Simulation summary

Task: estimate the RPBE//rev-vdW-DF2 result for surface decomposition of Si₂H₆* to SiH₃SiH₂* + H* on the Si termination of tetragonal-phase WSi₂(112) (remark: not checked against measurements).
Answer: reaction energy with each species adsorbed separately -1.25 eV

Q: What does PBE0-D3(BJ) on r²SCAN+rVV10 geometries give for the reaction La-O + H2O → La-OH + H-O of one molecule with one La-O bond in LaAlO₃ in the amorphous state (for cleavage of one typical La–O bond of length 2.5 Å, La center bound to 8 O, departing O bound to 1 Al and 3 La, angles at O of 92°, 98° and 104° to the bond) (remark: barely checked against measurements; a learned potential made the glass; other bonds change too; probably about 0.2 eV too low, to judge by coupled cluster on molecules; the search is unsure in glasses with a metal; includes the molecule's move from another atom, where it may react more easily; the attacked bond doesn't fully break; a higher saddle may lie on the way)?
A: The reaction barrier measured from the molecule's most stable state beside the bond is 0.97 eV.

Q: What does PBEsol on HSE06 geometries give for a Vac_{Si} center in 3C-carborundum (3C polytype, charge +1, spin 1/2, about C2v symmetry, nucleus: Si with 4 C at 1.87 to 1.90 Å, 3.72 Å from the atom with the most spin, mean of 2 alike) (remark: a lower, rearranged state exists; the state is in doubt; may be spin-contaminated; the isotropic part lacks core polarization)?
A: The A_iso(²⁹Si) is -3.17 MHz and the anisotropic part b of the silicon-29 hyperfine interaction (where A∥ = a + 2b) is -0.41 MHz.

Task: estimate the RPBE//r²SCAN+rVV10 result for the reaction Ru(chd)(CO)3 → Ru(chd)(CO)2* + CO* (with further changes of bonds; Ru(chd)(CO)3 = tricarbonyl(1,3-cyclohexadiene)ruthenium) on clean C54-TiSi₂(001) surface (cell footprint 1.57 nm²) (remark: r2SCAN+rVV10 missed its lab check on barriers; other bonds change too; the slab has a lower form).
Answer: ETS relative to the separated reactants 0.17 eV

Q: What does HSE06 ΔSCF on r²SCAN+rVV10 geometries give for a C atom (in C6H18N3O3Sn; bonded to 3 H and N; one of 5 alike) of the adsorbed product of the step O-Sn(NMe2)3* + O3 → O-Sn(NMe2)2(NMeCH2-OOOH)* (earlier: Sn(NMe2)4 binds at O-H and loses NMe2 as HNMe2) on α-cristobalite SiO2(101) with 4.9 single silanols per nm² (coverage 0.61 per nm²) (remark: not checked against measurements; the product may have lower forms)?
A: The ΔBE(C 1s) relative to C bound to 3 H and N in TDMASn vapor is 0.43 eV.

Task: estimate the r²SCAN+rVV10 result for a C atom (bonded to 3 H and O; one of 3 alike) of gaseous trimethoxyborane (B(OMe)3) (free molecule).
Answer: length of the C–H bond 1.09 Å and length of the C–O bond 1.42 Å

Q: What does ωB97M(2)//PBE0-D3(BJ) give for the gas-phase reaction V(NiPr2)4 → VH(NiPr2)3 + iPrN=CMe2 (remark: not checked against measurements)?
A: The enthalpy of reaction at 298 K is 103.6 kJ/mol.

Task: estimate the LAK on r²SCAN geometries result for an O atom (bonded to 1 In and 2 Ga; 3.13 Å from the defect) at an O vacancy (charge 0; the missing O was bonded to 3 In; nearest metals In at 1.8 Å, In at 2.3 Å, In at 2.3 Å, Ga at 3.6 Å and Zn at 3.6 Å) in reduced-density amorphous InGaZnO₄ (ρ = 5.53 g cm⁻³) (remark: such values missed their lab check; a learned potential made the glass).
Answer: ¹⁷O quadrupolar coupling constant C_Q 4.06 MHz